Simulation summary

Task: estimate the r²SCAN+D3(BJ)-ATM result for a neutral nitrogen vacancy defect (Vac(N)) (site 1 of 7) in AlGa6N7 in Cm, monoclinic (28-atom supercell, referenced to the pure elements).
Answer: defect formation energy 4.26 eV

Task: estimate the r2SCAN result for the (11-20) surface plane of TiMgN2 in R-3m, rhombohedral (10.5 Å thin film).
Answer: surface energy 2.62 J/m2